First-principles data

With DFT-PBEsol, we obtain for Ge23O44(CO4) (C2) (compare: mixture) a band gap calculated with the PBEsol functional of 3.09 eV.